Simulation summary

[HSE06] monoclinic HfO2, S_O–Sr_Hf complex, charge -1, spin 1/2, on the O site with 3 Hf at a mean 2.08 Å, about C1 symmetry, nucleus: O with 3 Hf at 2.09 to 2.15 Å, 2.56 Å from the atom with the most spin (remark: this charge is never the stable one): ¹⁷O principal hyperfine coupling constant (smallest in magnitude) = -3.85 MHz, intermediate-magnitude principal value of the ¹⁷O hyperfine tensor = -4.12 MHz, ¹⁷O A-tensor eigenvalue of largest magnitude = -22.5 MHz, core spin-polarisation contribution to A_iso(¹⁷O) = 4.88 MHz